Computed values

## an extra Ga atom in amorphous SiO2 with one OH group to six Si, charge +2, mean over cells' lowest sites
r2SCAN results
remark: this method missed its lab check; the glass is a bond-switching model
shortest interatomic distance from Ga: 2.00 Å

## AlSb (space group F-43m), Ga on Al's site at the Al core of the 90° Shockley partial, Burgers vector 1/6⟨112⟩, line along ⟨110⟩, glide plane (111), core structure: glide set, with the double-period reconstruction, one defect per 17.5 Å of line
r2SCAN results
nearest-neighbor distance of Ga at the dislocation core, charge state 0: 2.54 Å
Löwdin atomic charge of Ga at the dislocation core (defect charge state 0): -0.24 e
distance from the dislocation core center to the most stable site, q = 0: 3.1 Å
excess Voronoi volume of its most stable site in the clean dislocation core, for charge state 0: 1.4 %